When In3Ti3AlAs7 (space group R3m) is calculated with GGA-PBEsol (remark: doubtful), the electronic DOS in a window of about ±0.4 eV centered on the Fermi energy is 0.605 states/eV per atom and the maximum local spin moment is 0.956 Bohr magnetons.
We ran OFR2 on YAg2In (space group Fm-3m) and found that its electronic DOS in a window of about ±0.4 eV centered on the Fermi energy is 0.357 states/eV per atom.
We ran rVV10 on ZrSnTi2Te8 (space group C2/m) and found that its electronic DOS in a window of about ±0.4 eV centered on the Fermi energy is 0.547 states/eV per atom, its Hill shear modulus is 13.49 GPa, its Hill Young's modulus EH is 35.48 GPa, its highest zone-center phonon frequency of the computed cell is 218.3 cm-1 and its Poisson's ratio from the Hill-averaged bulk and shear moduli is 0.315.
When Y3MgPt4Sb4 (space group P-43m) is calculated with r²SCAN, the electronic DOS in a window of about ±0.4 eV centered on the Fermi energy is 0.275 states/eV per atom, the Hill shear modulus is 47.83 GPa, the Hill Young's modulus EH is 124.6 GPa, the highest zone-center phonon frequency of the computed cell is 222.6 cm-1, the mixing energy relative to MgPtSb and YPtSb in the F-43m structure is 27.43 meV atom⁻¹ and the Poisson's ratio from the Hill-averaged bulk and shear moduli is 0.303.